Calculated properties

| Formula | Case | Functional | Remark | Result |
|---|---|---|---|---|
| adsorbate-free Co (0001) facet | surface Co atom (bonded to 9 Co, and to O of the adsorbate; 0.2 Å above the adsorbate-free surface's top heavy atom) beside intact adsorbed EtOH, surface coverage 1.19 nm⁻² | PBEsol ΔSCF on r2SCAN+rVV10 geometries | about the mean of a spin-split line | ΔBE(Co 2p3/2) vs. the substrate peak -0.14 eV |
| Cl-terminated Ge(111) (one Cl per surface Ge atom) | etch step (*Ge)3GeCl + HF(g) → (*Ge)2GeClF + *GeH (HF breaking the Ge-Ge back bond), lateral cell size: 1.25 nm² | HSE06-D3(BJ)//r2SCAN+rVV10 with a ωB97M-V cluster correction | not checked against measurements | adsorption energy ΔE_ads of the unreacted species (more negative = more strongly bound) -0.13 eV; energy change on forming the product from the separated reactants 0.99 eV |